orthorhombic Sr3Al2Si2 in Immm, orthorhombic, (010) slab, 4.8 Å thick film | HSE06 | calculated band gap: 0.00 eV
Ti4AuC2As in P-6m2, (11-20) surface, 7.7 Å film | HSE06 | work function: 3.87 eV
beta-Nb2C in P-31m, trigonal, (10-10) slab, 10.9 Å thick film | HSE06 (remark: doubtful: it includes the strain energy of another functional's geometry) | surface energy: 3.19 J/m²
tetragonal Sc3BiTe2 in I4/mmm, tetragonal | HSE03 | density of states within about 0.2 eV of the Fermi level: 0.534 states/eV per atom
rhombohedral Ca4RhAu3 in R-3m, rhombohedral, neutral Rh on the Au site (Rh(Au)) (14-fold site), 32-atom supercell, elemental reference states | r²SCAN+SOC (remark: doubtful) | defect formation energy: 0.91 eV
LiYS2 in I41/amd, (100) surface, 10.8 Å film | r2SCAN | calculated band gap: 2.50 eV
trigonal ordered Hf0.2Zr0.8Se1.4Te0.6 in P3m1, trigonal | r²SCAN+D3(BJ) | lattice constant a: 3.829 Å | lattice constant c: 31.96 Å
Rb2TeBr6 in I4/m, S substituting for Br (1-fold site), 1 in 24 | r2SCAN | lattice constant a: 7.579 Å | lattice constant c: 11.05 Å | mean distance from the doped site to its nearest neighbour: 2.281 Å | change in volume per atom: -1.201 %
rhombohedral Nb3V3Pt2 in R32, rhombohedral, (10-10) slab, 6.1 Å thick film | PBEsol | density of states within about 0.2 eV of the Fermi level: 1.337 states/eV per atom
MgAgSn in F-43m, (110) surface, 18.2 Å film | MS-B86bl (remark: doubtful: it includes the strain energy of another functional's geometry) | surface energy: 0.79 J/m²
orthorhombic WSTe in Imm2, orthorhombic, 2D form, 2L | HSE06+D3(BJ) | mean electron mass: 0.41 electron masses
LaZnAl in C2/m, (110) surface, 7.9 Å film | LDA (remark: doubtful: it includes the strain energy of another functional's geometry) | surface energy: 1.44 J/m²